r2SCAN and HSE06 predicts that NaCu(SO4)F (C2/c, no. 15) has an electronic permittivity of 2.56, a refractive index of 1.60, a birefringence of 0.094, a reflectance below the gap of 0.053, an electronic polarisability of 7.60 Å³ per formula unit and a highest polar longitudinal frequency of 1227 cm-1. HSE06 gives La2MgRuO6 (R-3) an electronic permittivity of 4.96, a refractive index of 2.23, a birefringence of 0.033, a reflectance below the gap of 0.145 and an electronic polarisability of 16.6 Å³ per formula unit. HSE06 gives Na2NiAlF7 weberite an electronic permittivity of 1.95, a refractive index of 1.40, a birefringence of 0.011, a reflectance below the gap of 0.027 and an electronic polarisability of 7.40 Å³ per formula unit. r2SCAN and r2SCAN+rVV10 gives BaCaTe4 (P4/nbm) an electronic permittivity of 8.65, an ionic permittivity of 4.16, a refractive index of 2.94, a birefringence of 0.715, a reflectance below the gap of 0.243 and an electronic polarisability of 35.6 Å³ per formula unit. HSE06 predicts that barium cobalt oxide (BaCo3O6) (C2/m, no. 12) has an electronic permittivity of 5.03, a refractive index of 2.24, a birefringence of 0.607, a reflectance below the gap of 0.147 and an electronic polarisability of 17.4 Å³ per formula unit. HSE06 gives weberite Na2NiFeF7 an electronic permittivity of 2.18, a refractive index of 1.48, a birefringence of 0.028, a reflectance below the gap of 0.037 and an electronic polarisability of 9.27 Å³ per formula unit. HSE06 predicts that aluminum sulfide (R-3c, no. 167) has an electronic permittivity of 6.35, a refractive index of 2.52, a birefringence of 0.035, a reflectance below the gap of 0.187 and an electronic polarisability of 13.2 Å³ per formula unit. r2SCAN predicts that AgZn3InS5 (P1) has an electronic permittivity of 5.78, an ionic permittivity of 3.10, a refractive index of 2.40, a birefringence of 0.021, a reflectance below the gap of 0.170 and an electronic polarisability of 31.5 Å³ per formula unit. Measurements on AgZn3InS5 (phase not stated) find a refractive index of 2.43 (at 639 nm, along c, 298 K). HSE06 gives barium copper cobalt fluoride (BaCuCoF6) (C2, no. 5) an electronic permittivity of 2.20, a refractive index of 1.48, a birefringence of 0.034, a reflectance below the gap of 0.038 and an electronic polarisability of 9.57 Å³ per formula unit. r2SCAN+rVV10 and HSE06 predicts that cesium iron sulfide (CsFe2S3) (Cmcm, no. 63) has an electronic permittivity of 5.27, an ionic permittivity of 2.29, a refractive index of 2.30, a birefringence of 0.619, a reflectance below the gap of 0.155 and an electronic polarisability of 20.9 Å³ per formula unit. HSE06 predicts that Y2Be2SiO7 (P-421m) has an electronic permittivity of 3.28, a refractive index of 1.81, a birefringence of 0.034, a reflectance below the gap of 0.083 and an electronic polarisability of 13.0 Å³ per formula unit. r2SCAN and r2SCAN+rVV10 gives W3MoSe2S6 (P-6m2) an electronic permittivity of 11.3, an ionic permittivity of 0.07, a refractive index of 3.36, a birefringence of 1.346, a reflectance below the gap of 0.293 and an electronic polarisability of 41.5 Å³ per formula unit.